Simulation summary

rVV10 gives Ga2 Pb1 Se2 Sn1 in Cm (cell parameters taken from Ga2SnGeSe2) a near-Fermi-level density of states (DOS, window half-width ≈ 0.2 eV) of 0.370 states/eV per atom.

DFT (r2SCAN) predicts that MoRuIrO6 in P3m1 (-1% biaxial strain in the (0001) plane) (remark: without LO-TO splitting) has a highest Γ-point phonon frequency of 622 cm^-1.

PET-OMAD-S (machine-learned potential) gives Cd1 Cu2 S1 Se1 Si1 Te2 in Cm (shear strain of +2.4% between the [100] and [010] directions) an energy difference ΔE with respect to the unstrained lattice of 0.631 meV per atom and a shear component of the stress tensor of 0.343 GPa.

MGGAC predicts that As1 Ga3 In2 P4 in R3m has a computed band gap of 1.42 eV.

GW (G0W0@PBE) predicts that PdSi (palladium monosilicide) in Pm-3m has a near-Fermi-level density of states (DOS, window half-width ≈ 0.2 eV) of 0.315 states/eV per atom and an average band velocity magnitude at EF of 9.821 10⁵ m/s.

DFT (r2SCAN) gives Al1 In3 P3 Sb1 in Pmm2 (cell parameters taken from In3AlAs3Sb) a frequency of the lowest Γ-point optical mode (negative values denote imaginary frequencies) of 64.03 cm^-1.

MS-PBEl predicts that C4 Si3 Ta1 in P3m1 has a computed band gap of 0.00 eV.

PET-OMAD-S (machine-learned potential) predicts that B3 zinc monoxide has a bulk modulus of 143 GPa. Experiment gives ZnO (wurtzite, P63mc) a bulk modulus of 142.6 GPa.

WC predicts that CuAu-I ordered InGaAs2 in P-4m2 has a computed band gap of 0.00 eV. As measured, Ga0.5In0.5As (alloy, F-43m) has a band gap of 0.75 eV.

SevenNet-l3i5 (machine-learned potential) predicts that Pt1 Rh1 Ta1 Zn1 in I-4m2 has a heat of formation of -0.57 eV per atom.

LAK predicts that BaIrPdO6 in P312 (remark: doubtful: it includes the strain energy of another functional's geometry) has a heat of formation of -1.36 eV per atom.

DFT (LDA) gives In8 Ni3 Pd1 in Pm-3m (remark: doubtful) a near-Fermi-level density of states (DOS, window half-width ≈ 0.4 eV) of 0.377 states/eV per atom.